DFT results

Formula  Space group  Theory  Result
tetragonal Au5 Mg1 Zn1  P4/mmm  DFT-r2SCAN  field gradient Vzz (Mg) -0.04 ×10²¹ V/m²; field gradient's asymmetry (Mg) 0.00; quadrupole coupling size (Mg) 0.193 MHz; highest NQR line (Mg) 0.058 MHz; field gradient Vzz (Zn) -1.64 ×10²¹ V/m²; field gradient's asymmetry (Zn) 0.00
MnGe2Cl6  C2/m  r2SCAN+U+rVV10  field gradient Vzz (Mn) -4.54 ×10²¹ V/m²; field gradient's asymmetry (Mn) 0.26; quadrupole coupling size (Mn) 36.2 MHz; highest NQR line (Mn) 10.7 MHz; field gradient Vzz (Ge) -3.65 ×10²¹ V/m²; field gradient's asymmetry (Ge) 0.91
triclinic Fe1 Mn2 Mo1 O6  P1  r2SCAN+U  field gradient Vzz (Fe) 4.20 ×10²¹ V/m²; field gradient's asymmetry (Fe) 0.35; field gradient Vzz (Mo) 10.4 ×10²¹ V/m²; field gradient's asymmetry (Mo) 0.01; quadrupole coupling size (Mo) 5.52 MHz; highest NQR line (Mo) 1.66 MHz
tetragonal B2 Rh5 Sc2 Ta1  P4/mbm  DFT-r2SCAN  field gradient Vzz (Sc) -0.82 ×10²¹ V/m²; field gradient's asymmetry (Sc) 0.33; quadrupole coupling size (Sc) 4.34 MHz; highest NQR line (Sc) 0.919 MHz; field gradient Vzz (Ta) -1.84 ×10²¹ V/m²; field gradient's asymmetry (Ta) 0.00
CuAu3  I4/mmm  DFT-r2SCAN  field gradient Vzz (Cu) -0.10 ×10²¹ V/m²; field gradient's asymmetry (Cu) 0.00; quadrupole coupling size (Cu) 0.507 MHz; highest NQR line (Cu) 0.253 MHz
Cs3Fe2F9  P63/mmc  r2SCAN+U  field gradient Vzz (Fe) 2.31 ×10²¹ V/m²; field gradient's asymmetry (Fe) 0.00
monoclinic K2 S4 Te1  C2/m  r2SCAN+rVV10  field gradient Vzz (K) -0.97 ×10²¹ V/m²; field gradient's asymmetry (K) 0.61; quadrupole coupling size (K) 1.42 MHz; highest NQR line (K) 0.751 MHz; field gradient Vzz (Te) -110 ×10²¹ V/m²; field gradient's asymmetry (Te) 0.05
Mo2Ni6Cu  P42/mnm  DFT-r2SCAN  field gradient Vzz (Mo) -3.29 ×10²¹ V/m²; field gradient's asymmetry (Mo) 0.15; quadrupole coupling size (Mo) 1.75 MHz; highest NQR line (Mo) 0.522 MHz; field gradient Vzz (Cu) 0.70 ×10²¹ V/m²; field gradient's asymmetry (Cu) 0.23
tetragonal Ir4 Sc5 Zn1  P4/mmm  DFT-r2SCAN  field gradient Vzz (Zn) 3.74 ×10²¹ V/m²; field gradient's asymmetry (Zn) 0.00; quadrupole coupling size (Zn) 11.0 MHz; highest NQR line (Zn) 3.31 MHz
trigonal Br6 Cs1 Sc1 Sr1  P-31c  r2SCAN+rVV10  field gradient Vzz (Br) 11.4 ×10²¹ V/m²; field gradient's asymmetry (Br) 0.48; quadrupole coupling size (Br) 84.8 MHz; highest NQR line (Br) 44.0 MHz
monoclinic Br2 Pa1 Te2  C2/m  r2SCAN+rVV10  field gradient Vzz (Br) 10.8 ×10²¹ V/m²; field gradient's asymmetry (Br) 0.99; quadrupole coupling size (Br) 80.4 MHz; highest NQR line (Br) 46.3 MHz
MgNiP4O12  C2/c  r2SCAN+U  field gradient Vzz (Mg) 0.68 ×10²¹ V/m²; field gradient's asymmetry (Mg) 0.41; quadrupole coupling size (Mg) 3.28 MHz; highest NQR line (Mg) 0.955 MHz; field gradient Vzz (Ni) -2.56 ×10²¹ V/m²; field gradient's asymmetry (Ni) 0.04
tetragonal Al1 Hf2 Mn2  P4/mbm  DFT-r2SCAN  field gradient Vzz (Hf) 10.2 ×10²¹ V/m²; field gradient's asymmetry (Hf) 0.92; quadrupole coupling size (Hf) 835 MHz; highest NQR line (Hf) 163 MHz; field gradient Vzz (Mn) 2.28 ×10²¹ V/m²; field gradient's asymmetry (Mn) 0.27
MnPd5Ag2  I4/mmm  DFT-r2SCAN  field gradient Vzz (Mn) -0.21 ×10²¹ V/m²; field gradient's asymmetry (Mn) 0.00; quadrupole coupling size (Mn) 1.71 MHz; highest NQR line (Mn) 0.514 MHz; field gradient Vzz (Ag) -1.29 ×10²¹ V/m²; field gradient's asymmetry (Ag) 0.00
tetragonal Au5 Ca2 Ge2  P4/mmm  DFT-r2SCAN  field gradient Vzz (Ge) 7.23 ×10²¹ V/m²; field gradient's asymmetry (Ge) 0.00; quadrupole coupling size (Ge) 34.2 MHz; highest NQR line (Ge) 5.71 MHz
LiTl(IO3)4  P-1  r2SCAN+rVV10  field gradient Vzz (Li) -0.06 ×10²¹ V/m²; field gradient's asymmetry (Li) 0.76; quadrupole coupling size (Li) 0.058 MHz; highest NQR line (Li) 0.031 MHz; field gradient Vzz (Tl) -12.7 ×10²¹ V/m²; field gradient's asymmetry (Tl) 0.91
Cs2TlFeF6  Fm-3m  r2SCAN+U  field gradient Vzz (Cs) 0.00 ×10²¹ V/m²; field gradient Vzz (Tl) -0.099 ×10²¹ V/m²; field gradient's asymmetry (Tl) 0.00; field gradient Vzz (Fe) 0.00 ×10²¹ V/m²; field gradient Vzz (F) 6.53 ×10²¹ V/m²; field gradient's asymmetry (F) 0.00
monoclinic Co2 Fe1 Pt6  C2/m  DFT-r2SCAN  field gradient Vzz (Fe) -1.75 ×10²¹ V/m²; field gradient's asymmetry (Fe) 0.68; field gradient Vzz (Co) -3.48 ×10²¹ V/m²; field gradient's asymmetry (Co) 0.73; quadrupole coupling size (Co) 35.3 MHz; highest NQR line (Co) 7.13 MHz
tetragonal Cu1 Rh2 V1  P4/mmm  DFT-r2SCAN  field gradient Vzz (V) -0.87 ×10²¹ V/m²; field gradient's asymmetry (V) 0.00; quadrupole coupling size (V) 1.10 MHz; highest NQR line (V) 0.235 MHz; field gradient Vzz (Rh) -5.49 ×10²¹ V/m²; field gradient's asymmetry (Rh) 0.54
trigonal F6 Mg2 Zn1  P-3m1  DFT-r2SCAN  field gradient Vzz (Mg) 0.97 ×10²¹ V/m²; field gradient's asymmetry (Mg) 0.15; quadrupole coupling size (Mg) 4.67 MHz; highest NQR line (Mg) 1.39 MHz
cubic Au1 Sb1 Ti6  Pm-3  DFT-r2SCAN  field gradient Vzz (Ti) -2.72 ×10²¹ V/m²; field gradient's asymmetry (Ti) 0.11; quadrupole coupling size (Ti) 16.3 MHz; highest NQR line (Ti) 3.48 MHz; field gradient Vzz (Sb) -0.12 ×10²¹ V/m²; field gradient's asymmetry (Sb) 0.00
BiCuTe2  P2/m  r2SCAN+rVV10  field gradient Vzz (Cu) -0.62 ×10²¹ V/m²; field gradient's asymmetry (Cu) 0.35; quadrupole coupling size (Cu) 3.30 MHz; highest NQR line (Cu) 1.68 MHz
AgScSe2  P212121  DFT-r2SCAN  field gradient Vzz (Ag) 6.95 ×10²¹ V/m²; field gradient's asymmetry (Ag) 0.27; field gradient Vzz (Sc) 0.95 ×10²¹ V/m²; field gradient's asymmetry (Sc) 0.29; quadrupole coupling size (Sc) 5.04 MHz; highest NQR line (Sc) 1.07 MHz
triclinic Fe1 Sn2 Y1  P-1  DFT-r2SCAN  field gradient Vzz (Y) 1.62 ×10²¹ V/m²; field gradient's asymmetry (Y) 0.46; field gradient Vzz (Fe) 3.38 ×10²¹ V/m²; field gradient's asymmetry (Fe) 0.89